Simulation summary

Formula & Space group & System & Functional & Remark & Work function Φ [eV] \\
\hline
Co₃Ag₂Cu₂(100) surface & I4mm & 5.3 Å thick film & r2SCAN & - & 4.45 \\
NbW₃Mo₂(110) surface & Imma & 6.1 Å thick film & HISS & - & 4.00 \\
WCo₄Al(101̄0) surface & P3̄m1 & 8.0 Å thick film & HSE06 & doubtful & 4.46 \\
GaSn₂Bi(110) surface & I4̄2d & 6.8 Å thick film & mBEEF & doubtful & 4.48 \\
LiZrPtGa & F-43m & (110) surface, 6.7 Å film & WC & - & 3.26 \\
CaNi₄Sb₂(101) surface & I4/mcm & 13.5 Å thick film & PBEsol & - & 4.01 \\
Mn5Si & P4/mmm & (110) surface, 5.8 Å film & PBEsol & doubtful & 4.79 \\
RhAuCu₂(110) surface & P4/mmm & 3.9 Å thick film & r2SCAN & - & 5.15 \\
Mn₃Fe₃Co(112̄0) surface & R3m & 6.1 Å thick film & PBEsol & not the ground state; doubtful & 4.14 \\
PuCl3 & P63/m & (0001) surface, 6.2 Å film & MVS & doubtful & 4.65 \\
FeSi & - & film, in (110) orientation,, thickness of about 14 Å, with substitution of the outermost Fe by Os & HSE06 & - & 4.90 \\
Sc₃RhGaAl₂Sn₂(010) surface & Amm2 & 12.0 Å thick film & rev-vdW-DF2 & - & 3.76 \\